First-principles data

With r2SCAN, we obtain for VPt on ZnO(10-10) an areal energy density of the interface of 1.19 J/m². With r2SCAN, we obtain for the TiCu2Al/AlN(0001) interface an areal energy density of the interface of 2.33 J/m². Calculations on NbPt2 on GaAs(001) with r2SCAN yield an areal energy density of the interface of 1.10 J/m². With r2SCAN, we obtain for the PdCu3/GaN(0001) interface an areal energy density of the interface of 1.47 J/m². Calculations on the Ru/BP(110) interface with r2SCAN yield an areal energy density of the interface of 1.77 J/m². Calculations on the HfH2/6H-SiC(0001) interface with r2SCAN yield an areal energy density of the interface of 1.89 J/m². Calculations on RhSn on SiGe(110) with r2SCAN yield an areal energy density of the interface of 0.12 J/m². Calculations on the RuSb/AlGaAs2(001) interface with r2SCAN yield an areal energy density of the interface of 0.87 J/m². With r2SCAN, we obtain for the TiRh3/InP(001) interface an areal energy density of the interface of -0.22 J/m². Calculations on the ScZn/Si(110) interface with r2SCAN yield an areal energy density of the interface of -0.10 J/m². With r2SCAN, we obtain for the Pt2Si/3C-SiC(110) interface an areal energy density of the interface of 1.66 J/m². Calculations on the SrGe/Ge(110) interface with r2SCAN yield an areal energy density of the interface of 0.48 J/m². Calculations on PtSi on InAs(001) with r2SCAN yield an areal energy density of the interface of 0.67 J/m². Calculations on the Zr3Ga2/diamond(001) interface with r2SCAN yield an areal energy density of the interface of 3.12 J/m². Calculations on the Nb/In2AsP(001) interface with r2SCAN yield an areal energy density of the interface of -0.77 J/m². Calculations on Y2In on GaN(000-1) with r2SCAN yield an areal energy density of the interface of -0.46 J/m².